Q: What does band alignment in G0W0 (on r2SCAN's bands) give for an As2O3(001) slab in No. 4?
A: The IP (G0W0, most stable surface) is 7.47 eV and the G0W0 electron affinity is 1.79 eV.

Q: What does band alignment in G0W0 (on r2SCAN's bands) give for the (0001) surface of ZrSeS in P3m1?
A: The IP (G0W0, most stable surface) is 6.87 eV and the G0W0 electron affinity is 5.25 eV.

Q: What does band alignment in G0W0 (on r2SCAN's bands) give for a BaGeS3(100) slab in No. 14?
A: The IP (G0W0, most stable surface) is 6.69 eV and the G0W0 electron affinity of the most stable surface is 2.65 eV.

Q: What does band alignment in G0W0 (on r2SCAN's bands) give for a hexagonal perovskite Nb4Ba5O15(0001) slab?
A: The IP (G0W0, most stable surface) is 6.20 eV and the G0W0 electron affinity is 1.69 eV.

Q: What does band alignment in G0W0 (on r2SCAN's bands) give for an alpha-Al2SrO4(001) slab (remark: from the mean of two faces 1.4 eV apart; about 0.6 eV more on a face of like energy)?
A: The IP (G0W0, most stable surface) is 8.49 eV and the G0W0 electron affinity of the most stable surface is 1.08 eV.

Task: estimate the band alignment in G0W0 (on r2SCAN's bands) result for the (010) surface of Mg2ZnTe3 in Cc.
Answer: IP (G0W0, most stable surface) 6.90 eV and G0W0 electron affinity 3.37 eV

Q: What does G0W0@r2SCAN, with the vacuum from r2SCAN give for a Ti2SrBaO6(211) slab in No. 225 (remark: the crystal distorts in a learned potential)?
A: The IP (G0W0, most stable surface) is 6.99 eV and the G0W0 electron affinity of the most stable surface is 3.57 eV.

Q: What does band alignment in G0W0 (on r2SCAN's bands) give for a TlF(100) slab in No. 57?
A: The IP (G0W0, most stable surface) is 7.03 eV and the G0W0 electron affinity is 2.41 eV.

Q: What does band alignment in G0W0 (on r2SCAN's bands) give for a GaInAg2Te4(101) slab in No. 82?
A: The IP (G0W0, most stable surface) is 5.86 eV and the G0W0 electron affinity is 4.68 eV.

Q: What does band alignment in G0W0 (on r2SCAN's bands) give for an YInP2O8(100) slab in No. 119?
A: The IP (G0W0, most stable surface) is 9.86 eV and the G0W0 electron affinity of the most stable surface is 3.35 eV.

Q: What does band alignment in G0W0 (on r2SCAN's bands) give for a Ga2BaB2O7(110) slab in No. 63?
A: The IP (G0W0, most stable surface) is 8.58 eV and the G0W0 electron affinity of the most stable surface is 1.41 eV.

Q: What does band alignment in G0W0 (on r2SCAN's bands) give for a WDySrKO6(100) slab in No. 216 (remark: the crystal distorts in a learned potential; 4f levels left out)?
A: The IP (G0W0, most stable surface) is 5.60 eV and the G0W0 electron affinity is 1.13 eV.